{"compound": "Ta4Cu2Ni", "space_group": "Cmmm", "method": "HSE06", "calculated band gap [eV]": 0.0}
{"compound": "Sr2Al2Si2P3N3", "space_group": "P1", "method": "r2SCANh", "calculated band gap [eV]": 2.5}
{"compound": "AlW2", "space_group": "P-3m1", "method": "HISS+SOC", "calculated band gap [eV]": 0.0}
{"compound": "Ag3In2Ni", "space_group": "P2/m", "method": "PBEsol+DMFT", "calculated band gap [eV]": 0.0}
{"compound": "ScRhPdCu", "space_group": "Pmmm", "method": "HSE06", "calculated band gap [eV]": 0.0}
{"compound": "calcium titanate-type magnesium aluminum oxide", "method": "HSE06", "calculated band gap [eV]": 7.1}
{"compound": "Hf2Mo", "space_group": "P-3m1", "method": "PBEsol+DMFT", "calculated band gap [eV]": 0.0}
{"compound": "Hf2N2Se", "space_group": "Immm", "method": "HSE06", "calculated band gap [eV]": 2.9}
{"compound": "Ba2AlTaO6 (barium aluminum tantalate)", "space_group": "Fm-3m", "system": "at 10 GPa", "method": "r²SCAN", "calculated band gap [eV]": 4.2}
{"compound": "AgCdCuSc", "space_group": "F-43m", "system": "lattice parameters set to ScAgCuIn values", "method": "HSE06", "calculated band gap [eV]": 0.0}
{"compound": "CdCu2Se4Si", "space_group": "I-42m", "method": "GGA-PBEsol", "calculated band gap [eV]": 0.3}
{"compound": "As2InN2Sb3", "space_group": "P3m1", "method": "LDA", "remark": "doubtful: it relaxed to a cell whose proportions differ from the given one's by over 8%", "calculated band gap [eV]": 0.0}
{"compound": "Si2SnSr2", "space_group": "P2/m", "method": "HSE06", "calculated band gap [eV]": 0.0}
{"compound": "CuRh2Zr", "space_group": "Fm-3m", "method": "HISS+SOC", "calculated band gap [eV]": 0.0}
{"compound": "NiRbSe2", "space_group": "I-4m2", "method": "AM05", "calculated band gap [eV]": 0.0}
{"compound": "As5BGa2In2", "space_group": "I-4m2", "system": "uniaxially strained by +4.5% along [110], zero transverse strain", "method": "HSE06", "calculated band gap [eV]": 0.3}
{"compound": "Cd3STe3Zn", "space_group": "Pmm2", "system": "ε_[001] = -1%, uniaxial", "method": "mBJ", "calculated band gap [eV]": 1.6}
{"compound": "CsRbCdBe2O4", "space_group": "Cm", "method": "DD-RSH-CAM", "calculated band gap [eV]": 5.6}
{"compound": "C3NbTaV", "space_group": "Imm2", "method": "HISS+SOC", "calculated band gap [eV]": 0.0}
{"compound": "HfNb4", "space_group": "Fmmm", "method": "HSE06", "calculated band gap [eV]": 0.0}
{"compound": "GeTa5", "space_group": "P2/m", "method": "HSE12s", "calculated band gap [eV]": 0.0}
{"compound": "O8PdPtRu2", "space_group": "Immm", "method": "OFR2", "calculated band gap [eV]": 0.0}
{"compound": "As2Nb3P2Ta", "space_group": "Cm", "system": "-1.2% (001) biaxial strain", "method": "HSE03+SOC", "calculated band gap [eV]": 0.0}
{"compound": "HgSe3Te2Zn4", "space_group": "Imm2", "method": "vdW-DF-cx", "calculated band gap [eV]": 0.3}